Computed values

We ran GGA-PBEsol on tetragonal intermetallic CoNi2Pd [I-4m2, no. 119] (fixed CoNi2Cu cell) and found that its density of electronic states g(E) within roughly 0.2 eV on either side of the Fermi level is 1.084 states/eV per atom, its Fermi-surface average of vF is 3.002 10⁵ m/s, its electron spin polarization in an energy window around EF is -68.70 %, its maximum site-projected spin moment is 1.707 μB, its isotropically averaged Drude plasma energy is 6.327 eV and its basal-plane Drude plasma energy ħω_p is 6.518 eV.
We ran r²SCAN on cubic Ba2HfRuO6 (barium hafnium ruthenium oxide) [Fm-3m, no. 225] and found that its density of electronic states g(E) within roughly 0.2 eV on either side of the Fermi level is 0.289 states/eV per atom, its electron spin polarization in an energy window around EF is -100 % and its maximum site-projected spin moment is 1.430 μB.
When tetragonal TaVSe5 (tantalum vanadium selenide) [I4mm, no. 107] is calculated with GGA-PBE, the density of electronic states g(E) within roughly 0.2 eV on either side of the Fermi level is 0.566 states/eV per atom, the electron spin polarization in an energy window around EF is 36.59 % and the maximum site-projected spin moment is 0.929 μB.
When hexagonal TaNbC2 (tantalum niobium carbide) [P-6m2, no. 187] (uniaxial [11-20] strain of +3%) is calculated with GGA-PBEsol, the density of electronic states g(E) within roughly 0.2 eV on either side of the Fermi level is 0.442 states/eV per atom, the Fermi-surface average of vF is 5.984 10⁵ m/s and the axial stress under uniaxial loading (tensile positive) is 2.307 GPa.